First-principles data

## zincite (OZn), defect pair of a magnesium-on-zinc substitution and a tin-on-zinc substitution (MgZn–SnZn), charge +1, spin 1/2, about Cs symmetry, nucleus: Sn with 4 O at 2.02 to 2.03 Å, part of the defect and with the most spin
DFT-HSE06 results
remark: probably depends on the cell's size; the isotropic part lacks core polarization
smallest-magnitude principal value of the ¹¹⁹Sn hyperfine tensor: -9439 MHz
principal ¹¹⁹Sn hyperfine coupling constant of intermediate magnitude: -9439 MHz
tin-119 hyperfine tensor eigenvalue with the largest absolute value: -9440 MHz

## tetragonal rutile O₂Sn, calcium-on-tin substitution (CaSn), charge +1, spin 3/2, about Cs symmetry, nucleus: Sn with 6 O at 2.00 to 2.13 Å, 2.13 Å from the atom with the most spin
DFT-HSE06 results
remark: the ground state is unsure; the isotropic part lacks core polarization
smallest-magnitude principal value of the ¹¹⁹Sn hyperfine tensor: 45.7 MHz
principal ¹¹⁹Sn hyperfine coupling constant of intermediate magnitude: 47.3 MHz
tin-119 hyperfine tensor eigenvalue with the largest absolute value: 51.4 MHz